Computed values

* monoclinic ZnAg₂SiS₄ in Pc, -3% uniaxial strain along [001]: LDA atomic volume 19.7 Å³/atom
* rhombohedral Hg₄MgS₄Se in R3m, -0.8% biaxial strain in the (0001) plane: HSE atomic volume 25.8 Å³/atom
* monoclinic Rb₂CP₂ in C2/m: optB86b-vdW atomic volume 31.7 Å³/atom
* cubic CdNaP in F4̄3m: PET-MAD-S 1.6 (machine-learned potential) atomic volume 21.5 Å³/atom
* tetragonal CuRuCaSi₂ in I4̄m2: HSE atomic volume 16.3 Å³/atom
* cubic SnV₆Ge in Pm3̄: HSE atomic volume 14.0 Å³/atom
* tetragonal AgMgSr₄ in P4/mmm: AM05 atomic volume 38.9 Å³/atom
* orthorhombic AlSe in Immm: rMS-RPBEl atomic volume 20.2 Å³/atom
* LaPbSbO6 in P312, -1% biaxial strain in the (11-20) plane: GGA-PBEsol atomic volume 14.7 Å³/atom
* Sr2Au3Ga in Pmm2: PET-OMat-S (machine-learned potential) atomic volume 25.9 Å³/atom
* rhombohedral HgPb₃Se₃Te in R3m: GGA-PBEsol atomic volume 28.0 Å³/atom
* LuSb2O4Cl in P4/mmm: r²SCAN+D3(BJ)-ATM atomic volume 15.2 Å³/atom
* orthorhombic Ni₂LaCaSi₄ in Amm2, +3% biaxial strain in the (100) plane: SevenNet-l3i5 (machine-learned potential) atomic volume 18.1 Å³/atom
* cubic GaPt in Pm3̄m: PET-OMat-S (machine-learned potential) atomic volume 15.4 Å³/atom
* orthorhombic Sc₂SrO₄ in Ama2, +1% biaxial strain in the (010) plane: GGA-PBEsol atomic volume 16.9 Å³/atom
* SnGe3O8 in P2/m: rigid-ion Morse (force field) atomic volume 10.0 Å³/atom